{"formula": "rutile TiO2", "case": "V_O-V_Ti complex, charge -1, spin 1/2, about C1 symmetry, nucleus: O with 3 Ti at 1.89 to 2.07 Å, 2.84 Å from the atom with the most spin", "xc": "DD-PBE0 on HSE06 geometries", "remark": "this charge is never the stable one", "isotropic ¹⁷O hyperfine coupling a [MHz]": -3.15, "axial ¹⁷O hyperfine coupling b (A∥ = a + 2b) [MHz]": -4.10, "quadrupole coupling eQVzz/h of ¹⁷O [MHz]": 1.55, "net spin on the atom (in its Voronoi cell) [electrons]": 0.023}